First-principles data

NiCo5B2 [#5]
functional: HSE06
remark: doubtful: it includes the strain energy of another functional's geometry
ΔE_mix vs. I-42m Ni3B and I-42m Co3B: -7.130 meV per atom

Ni2CoB [#1]
functional: HSE06
remark: doubtful: it includes the strain energy of another functional's geometry
ΔE_mix vs. I-42m Ni3B and I-42m Co3B: -41.83 meV per atom